Computed values

HISS gives the (100) surface plane of Co<sub>3</sub>Ag<sub>2</sub>Cu<sub>2</sub> (I4mm, #107) (film 5.3 angstroms in thickness) (remark: doubtful: it includes the strain energy of another functional's geometry) a surface energy of 0.99 J/m2.
SevenNet-l3i5 (machine-learned potential) predicts that Ba3Sr3ZrO8 (C2/m) has a formation energy of -2.76 eV/atom.
PET-OMAD-S (machine-learned potential) predicts that W6Mo (C2/m) has a bulk modulus of 290 GPa.
r²SCAN+D3(BJ) gives I substituting for Te (site 1 of 3) in Hg2SeTe (P3m1) (1 in 9) a calculated gap between filled and empty levels of 0.000 eV.
HSE06 predicts that a Ni-for-Sc substitution (site 2 of 2) in Sc<sub>2</sub>S<sub>3</sub> (Fddd, #70) (1 of 16 replaced) has a calculated widest gap near the Fermi level of 1.227 eV, a calculated gap between filled and empty levels of 0.357 eV, a net spin moment of the cell of 1 μB and a largest spin moment on one atom of 1.244 μB. As measured, undoped Sc2S3 (Fddd) has a band gap of 2.78 eV.
LDA gives a sheet of BiSb2Te4 (R-3m) (2 layers) a density of states within about 0.2 eV of the Fermi level of 0.404 states/eV per atom.
PBEsol gives Rh substituting for W (6-fold site) in La2W2O9 (P-1) (1 in 4) a net spin moment of the cell of 3 μB and a largest spin moment on one atom of 1.096 μB.
r2SCAN gives V substituting for Mn in MnCoNi2 (P4/mmm) (1 in 8) (remark: doubtful) a substitution energy of 0.22 eV.
PBEsol gives the ThCr2Si2-type ErFe2Ge2(100) surface (I4/mmm, No. 139) (thickness t = 5.9 Å) (remark: doubtful) a net magnetic moment of 0.55 μB/atom.
r2SCAN gives Li<sub>17</sub>CoO<sub>18</sub> (R3m, #160) (large pair separation) (remark: doubtful: two programs disagree under PBEsol) a largest spin moment on one atom of 3.023 μB and an interaction energy of the pair (negative for attraction) of -4.019 eV.
MVS predicts that the (11-20) surface plane of AgCl (R3m, #160) (film 10.4 angstroms in thickness) has an electron affinity of 4.60 eV. As measured, AgCl (Fm-3m) has an electron affinity of 3 eV.
PET-OMat-S (machine-learned potential) gives the (110) surface plane of CaYS<sub>2</sub> (P4/mmm, #123) (film 8.3 angstroms in thickness) a surface energy of 0.47 J/m2.
PBEsol+D3 predicts that a neutral Zn-site vacancy (site 2 of 2) in Mg<sub>3</sub>HgZn<sub>2</sub>Te<sub>6</sub> (P3m1, #156) (36-atom supercell) (remark: doubtful: the moment doesn't fit the electron count, so bands are partly filled on this k-mesh) has a net spin moment of the cell of 1.247 μB and a largest spin moment on one atom of 0.140 μB.
HSE06+D3(BJ) gives a 2D form of Ni<sub>5</sub>SiSe<sub>2</sub> (I4/mmm, #139) (1 ML) a calculated band gap of 0.00 eV.
r2SCAN predicts that RuAl<sub>2</sub> (I4/mmm, #139) has a lattice constant a of 3.123 Å and a lattice constant c of 8.441 Å.
HSE12 gives Ti2InN (R3m) a density of states within about 0.4 eV of the Fermi level of 0.359 states/eV per atom.